Compound  Space group  Method  Specific isochoric heat capacity c<sub>v</sub> at T = 298 K [J/g·K]
MgSiB<sub>2</sub>O<sub>6</sub>  R-3  r2SCAN  0.810